Computed values

Formula	Symmetry	System	Method	Result
ordered GaP0.75As0.25	Amm2, no. 38	at 1.5 GPa	PET-MAD-S 1.6 (machine-learned potential)	volume 20.4 Å³ per atom
AlBN2	P3m1, no. 156	-1.2% biaxial strain in the (0001) plane	PBE	lattice constant a 2.837 Å; lattice constant c 4.707 Å; density 3.331 g/cm³; mean distance to the nearest neighbour 1.642 Å; shortest distance from N to its first shell of neighbours 1.523 Å; longest distance from N to its first shell of neighbours 1.899 Å